| Formula | Space group | System | Theory | Remark | Result |
|---|---|---|---|---|---|
| amorphous In-Zn-O with In:Zn = 2:1 | - | In atom (with a share of the trapped electrons; neighbours O at 2.09, 2.12 and 2.16 Å; nearest metal Zn at 3.31 Å; 3.99 Å from the defect) at interstitial H (charge -1; as a hydroxyl; nearest metals Zn at 2.1 Å, Zn at 2.4 Å, In at 2.7 Å, In at 2.8 Å and In at 2.9 Å) | HSE06 ΔSCF on r2SCAN geometries | not checked against measurements; a learned potential made the glass; it may ionize in a larger cell; metals trap two of the electrons, and in HSE06 such forms are almost never as stable as charge +1; without the cell's charged background, about 0.2 eV higher per unit of positive charge | indium 3d core-level binding energy minus its mean value in the film without defects -1.25 eV |
| amorphous In-Ga-Zn oxide (In:Ga:Zn = 1:4:1) | - | In atom (neighbours O at 2.05, 2.08, 2.12, 2.19 and 2.26 Å; nearest metal Zn at 3.04 Å; 2.79 Å from the defect) at an O vacancy (charge +2; the missing O was bonded to 2 In and 1 Ga; nearest metals In at 2.3 Å, Ga at 2.7 Å, In at 2.8 Å, Ga at 3.1 Å and Ga at 3.3 Å) | LAK ΔSCF on r2SCAN geometries | not checked against measurements; a learned potential made the glass; without the cell's charged background, about 0.2 eV higher per unit of positive charge | indium 3d core-level binding energy minus its mean value in the film without defects -0.12 eV |
| amorphous SiO2 on an amorphous InGaZnO4 substrate (structural model 2) | - | In atom (bonded to 5 O at 2.07 to 2.48 Å and 1 N at 2.12 Å; bonded to the added N; 0.3 Å into the amorphous InGaZnO4 from the interface) at an O vacancy with added N (charge +1; 1.6 Å into the amorphous SiO2 from the interface) in a stack | HSE06 ΔSCF | atoms' shifts narrowly missed their lab check; one small model of the interface | In 3d core-level shift relative to the same atom in the defect-free structure 0.29 eV |
| amorphous In-Ga-Zn oxide (In:Ga:Zn = 3:2:1) | - | In atom (neighbours O at 2.02, 2.03, 2.06 and 2.14 Å; nearest metal In at 3.22 Å; 2.37 Å from the defect) at an O vacancy (charge +2; the missing O was bonded to 4 In; nearest metals In at 2.2 Å, In at 2.4 Å, In at 2.5 Å, In at 2.5 Å and In at 3.0 Å) | HSE06 ΔSCF on r2SCAN geometries | not checked against measurements; a learned potential made the glass; without the cell's charged background, about 0.2 eV higher per unit of positive charge | indium 3d core-level binding energy minus its mean value in the film without defects 0.53 eV |
| amorphous phase of In-Ga-Zn-O with 4:1:1 cation stoichiometry | - | In atom (neighbours O at 2.08, 2.08, 2.12, 2.13 and 2.34 Å; nearest metal In at 2.94 Å; 2.32 Å from the defect) at an O vacancy (charge +2; the missing O was bonded to 3 In; nearest metals In at 2.3 Å, In at 2.4 Å, In at 2.8 Å, In at 3.6 Å and In at 3.6 Å) | r2SCAN ΔSCF | not checked against measurements; a learned potential made the glass; includes a lasting rearrangement of the glass; without the cell's charged background, about 0.2 eV higher per unit of positive charge | indium 3d core-level binding energy minus its mean value in the film without defects 0.56 eV |
| amorphous In-Ga-O with In:Ga = 2:1 | - | In atom (neighbours O at 2.09, 2.16, 2.16, 2.30 and 2.33 Å; H at 1.80 Å; nearest metal Ga at 3.06 Å; 1.8 Å from the defect) at an O vacancy holding one H (charge -1; as H on metal; the missing O was bonded to 2 In and 2 Ga; nearest metals In at 1.9 Å, Ga at 2.1 Å, In at 2.2 Å, Ga at 2.3 Å and Ga at 3.4 Å) | LAK ΔSCF on r2SCAN geometries | not checked against measurements; a learned potential made the glass; it may ionize in a larger cell; metals trap two of the electrons, and in HSE06 such forms are almost never as stable as charge +1; includes a lasting rearrangement of the glass; without the cell's charged background, about 0.2 eV higher per unit of positive charge | indium 3d core-level binding energy minus its mean value in the film without defects -0.48 eV |
| bixbyite In2O3 | Ia-3, No. 206 | Re on the In site (Re_In), charge +4, on the In site with 6 O at 2.13 to 2.23 Å, atom: In with 6 O at 2.11 to 2.48 Å, 3.5 Å from the defect | r2SCAN ΔSCF | such values missed their lab check, which had only other elements | indium 3d core-electron binding energy minus its value at the same site in the defect-free lattice 1.56 eV; In 3d core-level binding energy shift relative to the average over In sites in the perfect crystal 1.52 eV; initial-state component of the indium 3d XPS chemical shift, referenced to the same crystallographic site in the defect-free host 1.62 eV; final-state contribution to the In 3d core-level shift relative to the same site in the perfect crystal -0.06 eV |
| amorphous phase of In-Ga-Zn-O with 5:1:3 cation stoichiometry | - | nearest metal to an H on metal at an O vacancy holding one H (charge +1) | LAK ΔSCF on r2SCAN geometries | not checked against measurements; a learned potential made the glass; without the cell's charged background, about 0.2 eV higher per unit of positive charge; some sites aren't minima in HSE06; some sites include a lasting rearrangement of the glass | In 3d core-level shift (CLS) averaged over 7 In sites and referenced to the mean In binding energy in the defect-free film 0.26 eV; minimum In 3d core-level binding-energy shift over 7 In sites (relative to the In mean in the defect-free film) -0.04 eV; Eb(In 3d, highest of 7 In sites) − Eb(In 3d, defect-free film mean) 0.82 eV; ΔEB(In 3d) averaged over the 4 sites with a first coordination shell of 5 O and 1 H, measured from the mean In value in the film without defects 0.19 eV |
| amorphous In-Ga-O with In:Ga = 3:1 | - | In atom (neighbours O at 2.05, 2.08, 2.12, 2.17 and 2.18 Å; nearest metal In at 3.25 Å; 2.64 Å from the defect) at an O vacancy (charge +2; the missing O was bonded to 4 In; nearest metals In at 2.5 Å, In at 2.6 Å, In at 2.7 Å, In at 2.8 Å and Ga at 2.9 Å) | LAK ΔSCF on r2SCAN geometries | not checked against measurements; a learned potential made the glass; without the cell's charged background, about 0.2 eV higher per unit of positive charge | indium 3d core-level binding energy minus its mean value in the film without defects 0.16 eV |
| amorphous In-Ga-Zn oxide (In:Ga:Zn = 2:1:3) | - | In atom (with a share of the trapped electrons; neighbours O at 2.12, 2.37, 2.39, 2.40 and 2.50 Å; nearest metal Zn at 2.70 Å; 2.66 Å from the defect) at interstitial H (charge -1; as a hydroxyl; nearest metals Zn at 2.5 Å, Zn at 2.5 Å, In at 2.7 Å, Ga at 2.7 Å and Zn at 3.2 Å) | r2SCAN ΔSCF | not checked against measurements; a learned potential made the glass; it may ionize in a larger cell; metals trap two of the electrons, and in HSE06 such forms are almost never as stable as charge +1; without the cell's charged background, about 0.2 eV higher per unit of positive charge | indium 3d core-level binding energy minus its mean value in the film without defects -0.65 eV |
| amorphous phase of In-Ga-Zn-O with 2:1:1 cation stoichiometry | - | In atom (with a share of the trapped electrons; neighbours O at 2.11, 2.12, 2.13 and 2.18 Å; nearest metal Zn at 2.83 Å; 2.09 Å from the defect) at an O vacancy (charge 0; the missing O was bonded to 3 In and 1 Zn; nearest metals Zn at 1.5 Å, In at 2.1 Å, In at 2.1 Å, In at 2.6 Å and In at 3.5 Å) | LAK ΔSCF on r2SCAN geometries | not checked against measurements; a learned potential made the glass; it may ionize in a larger cell | indium 3d core-level binding energy minus its mean value in the film without defects -0.68 eV |
| a-Al2O3 on a-In3GaZn2O8 | - | In atom (bonded to 5 O at 2.00 to 2.36 Å; 2.2 Å from the defect's centre; 0.2 Å into the amorphous Al2O3 from the interface) at an O vacancy (charge +2; 1.1 Å into the amorphous In3GaZn2O8 from the interface) in a stack | HSE06 ΔSCF | atoms' shifts narrowly missed their lab check; one small model of the interface; includes a wider rearrangement of the stack | In 3d core-level shift relative to the same atom in the defect-free structure 0.86 eV |